DFT results

* Cd2Pt2SiGe [Pmc2_1, no. 26]: OFR2 (remark: doubtful: it includes the strain energy of another functional's geometry) mixing energy relative to CdPtSi and CdPtGe in the Pnma structure -0.847 meV atom⁻¹